Calculated properties

Calculations on TaN(10-10) (P-62m) grown on hexagonal Ru(10-10) with r2SCAN+rVV10 yield a work of separation of 4.36 J m-2, a shortest interatomic distance across the interface of 2.13 Å and a work function difference (TaN minus Ru) of -0.12 eV. With r²SCAN, we obtain for Cu2Sc8Zn [C2/m] a Curie–Weiss temperature of 78 K. With r²SCAN, we obtain for the 197Au Mössbauer spectrum of AuSn6Ti10 [P-31m] a Mössbauer quadrupole splitting of gold of -0.01 mm/s. Calculations on Ba2ZnGa [R3m] with r2SCAN+rVV10 yield an energy above the ground-state hull of 16 meV per atom, an energy of cohesion of 2.62 eV per atom, a N(EF) of 0.56 per eV per atom, an unrenormalised electronic heat capacity coefficient of 5.32 mJ/(mol K²) and a density of 4.36 g/cm^3. Calculations on Mg5Au2Ge [Pbam] with r²SCAN yield an EFG Vzz (Au) of 13.6 ×10²¹ V/m², a (Vxx − Vyy)/Vzz at the Au site of 0.10, an unsigned quadrupole coupling constant (QCC) of Au of 179 MHz and a highest Au NQR frequency of 89.8 MHz. With r2SCAN+rVV10, we obtain for orthorhombic SrSn(010) grown on hexagonal CuS(0001) a work of separation of 1.64 J m-2, a shortest interatomic distance across the interface of 2.72 Å and a work function difference (SrSn minus CuS) of -3.65 eV. With r²SCAN, we obtain for In2IrMgO6 [R3] an EFG Vzz (Ir) of -31.3 ×10²¹ V/m² and a (Vxx − Vyy)/Vzz at the Ir site of 0.22. Calculations on RbCuMnS2 [I-4m2] with r2SCAN + spin-orbit coupling yield a mL(Mn) with spins along the c direction of 0.005 Bohr magnetons and a Mn orbital magnetic moment (spin quantization axis along [110]) of 0.007 Bohr magnetons. Calculations on As2CrRu [Pmn2_1] with r2SCAN + spin-orbit coupling yield a magnetocrystalline energy of 0.18 meV per magnetic atom. With r²SCAN, we obtain for H2Li2Pd [I4/mmm] a VLT (10 nm film) of 61 %. With r²SCAN, we obtain for Ni(Sn) in glassy Sn33.33O66.67 (site average) (remark: the same calculation in HSE06 failed its lab check; a learned potential made the glass) a double acceptor level (-/2-) above Ev of 1.25 eV. With r²SCAN, we obtain for CuSi2P3 [Imm2] a Cu RMS displacement per axis at 0 K of 0.045 Å, a Si RMS displacement per axis at 0 K of 0.048 Å and a P RMS displacement per axis at 0 K of 0.047 Å. With r2SCAN+rVV10 with HSE06 band edges, we obtain for monoclinic YTaO4(001) with a rhombohedral GeSb2Te4(0001) overlayer (remark: this method missed its lab check) a conduction band offset (GeSb2Te4 relative to YTaO4) of -1.96 eV. Calculations on melt-quenched amorphous Co79B21 with r²SCAN (remark: a learned potential made the glass) yield a Young's modulus of 168.316 GPa. With r²SCAN, we obtain for Nb6PtTa3 [P2_1/m] an EFG Vzz (Pt) of 8.17 ×10²¹ V/m² and a (Vxx − Vyy)/Vzz at the Pt site of 0.45. Calculations on positive charge carriers (holes) in AlCuMg2Se4 [I-42m] with HSE06 + spin-orbit coupling yield a largest ratio of power factor to scattering time at room temperature of 11 ×10¹⁰ W/(m K² s), a largest ratio of power factor to scattering time at 600 K of 27 ×10¹⁰ W/(m K² s) and a largest ratio of power factor to scattering time at 900 K of 37 ×10¹⁰ W/(m K² s).